At the r2SCAN level, Cs<sub>2</sub>AuH<sub>5</sub> (100) in I4mm (12.4 Å thin film) shows a theoretical lowest direct bandgap of 1.741 eV.
According to PBEsol, MgSc<sub>2</sub>Au in P4/mmm has a N(E) within ~0.4 eV of E<sub>F</sub> of 0.733 states/eV per atom, a Voigt–Reuss–Hill shear modulus of 48.41 GPa, a Hill-averaged Young's modulus of 121.5 GPa, an elastic modulus C<sub>11</sub> of 154.4 GPa, an elastic modulus C<sub>12</sub> of 20.91 GPa and an elastic modulus C<sub>13</sub> of 68.04 GPa.
According to PBEsol, a (110)-oriented film of Ti<sub>2</sub>MoMn<sub>3</sub> (thickness ≈ 8 Å, Fe substituted for the outermost Mn) has a net magnetization of 0.17 μ_B/atom.
According to PBEsol, Li<sub>2</sub>Ba<sub>2</sub>PSb in P-6m2 has a directional harmonic mean hole mass ⟨1/m<sub>h</sub>*⟩⁻¹ of 0.268 m_0, a Voigt–Reuss–Hill shear modulus of 26.81 GPa, a Hill-averaged Young's modulus of 64.78 GPa, an elastic modulus C<sub>11</sub> of 77.17 GPa and an elastic modulus C<sub>12</sub> of 18.82 GPa.
At the optB86b-vdW level, the (110) surface of TaMn2Si in Fm-3m (8.2 Å film) (remark: doubtful: it includes the strain energy of another functional's geometry) shows a specific surface energy of 2.73 J/m2.
According to PET-MAD-S 1.6 (machine-learned potential), a neutral missing Zr atom in ZrPd<sub>2</sub>Si<sub>2</sub> in I4/mmm (25-atom supercell, referenced to the pure elements) has an E<sub>f</sub> of 3.32 eV.
At the r2SCAN level, CdZn4S3Se2 in I-4m2 shows a directional harmonic mean hole mass ⟨1/m<sub>h</sub>*⟩⁻¹ of 0.389 m_0.
At the PBEsol level, the (100) surface of Rh5Pt2 in I4/mmm (6.7 Å film) shows a N(E) within ~0.2 eV of E<sub>F</sub> of 1.744 states/eV per atom.